Simulation summary

At the mTASK level, Sr2Au2Bi [Cmmm] shows a theoretical band gap of 0.00 eV.

At the HSE06+D3(BJ) level, Ga2S2Te [C2/m, #12] shows a theoretical band gap of 0.00 eV.

At the optB88-vdW level, a sheet of TaW4S8Se2 [Cm, #8] (1 ML) shows a theoretical band gap of 0.00 eV.

At the HSE06 level, a (100)-oriented intermetallic BaAg2GaSn surface [P4/nmm, #129] (4.7 Å thick film) shows a theoretical band gap of 0.00 eV.